DFT results

[MACE-MPA-0 (machine-learned potential)] CuCo2GaTe4 (I-42m) (remark: not the ground state; without LO-TO splitting): highest zone-center phonon = 219 cm⁻¹
[hybrid DFT (HSE06)] C3H9Br2ISe (C2/c): calculated smallest direct gap = 3.551 eV
[MACE-MPA-0 (machine-learned potential)] Sc4CoCu3 (Pmm2): shear modulus (Hill average) = 23.04 GPa, Young's modulus (Hill average) = 62.76 GPa, Poisson's ratio (Hill average) = 0.362, longitudinal speed of sound in a polycrystal = 4.566 km/s, transverse speed of sound in a polycrystal = 2.124 km/s, elastic Debye temperature = 274.6 K
[DFT (PBEsol)] Mg4IrPtAl2 (P-6m2), at 6 GPa (remark: doubtful: two programs disagree under PBEsol): refractive index at 193 nm = 1.337
[TPSS] SnGe4S3Te2 (R3m), +0.8% biaxial strain in the (0001) plane: hole mass (harmonic mean over directions) = 0.388 m_e
[DFT (PBEsol)] LiAgGa2Se4 (I-4): lowest optical phonon at the zone centre (negative if imaginary) = 42.26 cm⁻¹
[DFT (r2SCAN)] copper(II) chloride, nanosheet, -2.4% uniaxial strain in its plane, at right angles to a shortest lattice vector (remark: doubtful: the run may have ended in a false, metastable or unconverged electronic or spin state): work function = 6.75 eV
[DFT (r2SCAN)] NbWRuNi5 (Pmm2), -1% biaxial strain in the (001) plane: density of states within about 0.2 eV of the Fermi level = 1.198 states/eV per atom, energy relative to the unstrained cell = 2.347 meV/atom, mean in-plane stress, positive in tension = -2.949 GPa
[DFT (PBEsol)] HgGa2SSe3 (P1): electron effective mass = 0.12 electron masses
[G0W0+BSE] RbBrCl2 (R-3m): binding energy of the lowest direct exciton = 2.684 eV, energy of the lowest bright exciton = 4.370 eV
[DFT (PBEsol)] Au4In (I4/m): volume = 17.7 Å³ per atom
[hybrid DFT (HSE06)] LuSbO4 (P2/c): calculated band gap = 4.09 eV
[DFT (r2SCAN)] Hf2GaN (R-3m), -1.5% uniaxial strain along [11-20]: lattice constant c = 20.84 Å, density = 12.06 g/cm³, mean distance to the nearest neighbour = 2.383 Å, shortest distance from N to its first shell of neighbours = 2.223 Å, longest distance from N to its first shell of neighbours = 2.242 Å, mean transverse strain = 0.404 %
[DFT (PBEsol)] Sc4SnAsTe2 (P2/m): formation energy = -1.13 eV per atom
[DFT (PBEsol)] Pb4CdS3Se2 (R3m), +0.75% biaxial strain in the (11-20) plane: energy relative to the unstrained cell = 0.720 meV/atom, mean in-plane stress, positive in tension = 0.652 GPa
[PBE0] Ag4Hg2Si2SeSTe6 (P1) (remark: doubtful): calculated smallest direct gap = 1.229 eV